(101̄0) Cu₆Y₂Ca surface in P6/mmm, 12.5 Å thick film
functional: PET-MAD-S 1.6 (machine-learned potential)
surface energy: 1.4 J/m²

NiHfAs2 in P4/nmm, (100) surface, 7.6 Å film
functional: HSE06
remark: doubtful: it includes the strain energy of another functional's geometry
surface energy: 1.4 J/m²

(101) U₂N₂Te surface in I4/mmm, 7.3 Å thick film
functional: MACE-MPA-0 (machine-learned potential)
surface energy: 1.1 J/m²

(001) Rh₄MgSe₈ surface in F4̄3m, 10.4 Å thick film
functional: r²SCAN
surface energy: 0.4 J/m²

(100) Pt₅Rh surface in Cmmm, 5.8 Å thick film
functional: PBEsol
surface energy: 2.3 J/m²

(112̄0) PdBaGe₂ surface in R3̄m, 6.4 Å thick film
functional: PBEsol
surface energy: 0.8 J/m²

(100) FeMnYSi₂ surface in I4̄m2, 7.7 Å thick film
functional: r²SCAN
remark: doubtful: it includes the strain energy of another functional's geometry
surface energy: 2.1 J/m²

Sr2GdO4 in Pbam, (010) surface, 10.0 Å film
functional: PBEsol
surface energy: 1.0 J/m²

(010) GaCd₂AgSe₄ surface in Cm, 8.4 Å thick film
functional: HSE06
surface energy: 0.2 J/m²

(010) GaCoZr₂ surface in P2₁/m, 5.6 Å thick film
functional: HSE06
remark: doubtful: it includes the strain energy of another functional's geometry
surface energy: 1.9 J/m²

(010) In₂Te surface in C2/m, 10.9 Å thick film
functional: HSE06
remark: doubtful: it includes the strain energy of another functional's geometry
surface energy: 0.3 J/m²

(010) Ga₃InN₂As₂ surface in Cm, 5.4 Å thick film
functional: HSE03
remark: doubtful: it includes the strain energy of another functional's geometry
surface energy: 0.1 J/m²

(010) Sn₃AgNi₃ surface in Cm, 8.2 Å thick film
functional: HISS
remark: doubtful: it includes the strain energy of another functional's geometry
surface energy: 1.1 J/m²

(100) Co₃Ti surface in I4/mmm, 3.6 Å thick film
functional: SevenNet-0 (machine-learned potential)
surface energy: 2.1 J/m²

(110) AlAgAuY surface in F4̄3m, 7.1 Å thick film
functional: PET-OMAD-S (machine-learned potential)
surface energy: 1.0 J/m²

(110) CrInCs₂I₆ surface in Fm3̄m, 12.5 Å thick film
functional: HSE06
remark: not the ground state
surface energy: 0.1 J/m²

RuRh5Al6 in Immm, (001) surface, 6.3 Å film
functional: PET-OMat-S (machine-learned potential)
surface energy: 1.9 J/m²

(100) SnAg₂CaS₄ surface in I4̄2m, 15.3 Å thick film
functional: MACE-MPA-0+D3(BJ) (machine-learned potential)
surface energy: 0.8 J/m²

(100) orthorhombic perovskite neodymium scandate surface, 5.7 Å thick film
functional: rigid-ion Morse (force field)
surface energy: 1.4 J/m²

(112̄0) 4H-silver surface in P6₃/mmc, 5.7 Å thick film
functional: HSE03
remark: doubtful: it includes the strain energy of another functional's geometry
surface energy: 0.9 J/m²
experiment: Ag (Fm-3m): mean surface energy 1.14 J/m² (crystal-vapor)

CoSn4 in P4/nbm, (100) surface, 12.4 Å film
functional: HSE06
remark: doubtful: it includes the strain energy of another functional's geometry
surface energy: 0.9 J/m²

(110) FeCaBa₂O₆ surface in Fm3̄m, 8.7 Å thick film
functional: r²SCAN
remark: doubtful: it includes the strain energy of another functional's geometry
surface energy: 1.2 J/m²

(100) PtNaCsAs₂ surface in Cmcm, 13.6 Å thick film
functional: PET-OMat-S+D3(BJ) (machine-learned potential)
surface energy: 0.5 J/m²

IrCu8 in I4/mmm, (110) surface, 10.8 Å film
functional: optB86b-vdW
remark: doubtful: it includes the strain energy of another functional's geometry
surface energy: 1.8 J/m²